Crystal; System; Method; Remark; Result
interstitial O near the interface of amorphous Al2O3 on amorphous InGaZn4O7; 0.3 Å into the amorphous Al2O3 from interface 2, bonded to 1 Al + 1 O at charge 0, bonded to 2 Al + 1 Ga at charge -2; TASK; "one site in one model; not converged with the cell's size; the same calculation in HSE06 missed its lab check"; (0/-2) charge transition level above the a-InGaZn4O7 VBM 0.56 eV
an O vacancy with added N near the interface of amorphous HfO2 on amorphous InGaZn4O7; 1.8 Å into the amorphous InGaZn4O7 from interface 1; TASK; "one site in one model; a metastable level in HSE06; the glass itself may hold the carrier; includes a wider rearrangement of the stack; the same calculation in HSE06 missed its lab check"; (+3/+2) charge transition level above the a-InGaZn4O7 VBM 1.40 eV